First-principles data

Na2SrGeO4 (space group P-42_1c, tetragonal) by HSE06 hybrid DFT -> computed electronic band gap 5.17 eV
KAuS (space group Cmcm) by HSE06 hybrid DFT -> computed electronic band gap 2.99 eV